Calculated properties

DD-PBE0 on HSE06 geometries run on ZnGaInO4 [P2/m], gallium-on-zinc antisite defect complexed with an indium vacancy, Ga and Zn ordered in rows, charge -1, spin 1/2, on the In site with 6 O at a mean 2.19 Å, about Cs symmetry, nucleus: In with 6 O at 2.11 to 2.29 Å, 3.97 Å from the atom with the most spin, mean of 2 alike finished: quadrupole coupling eQVzz/h of ¹¹⁵In = -136 MHz, net spin on the atom (in its Voronoi cell) = 0.000 electrons
r²SCAN-D4//ωB97X-D3(BJ) run on the gas-phase reaction CoCp2 + Si(OH)4 → Co(OSi(OH)3)Cp + CpH, second reactant: a molecular model of a silanol, in a model with no Si-H; surface modeled: silica (remark: not checked against measurements; the saddle lies below the separated products) finished: activation enthalpy at 298 K (from separated reactants, quartet path) = 76.7 kJ/mol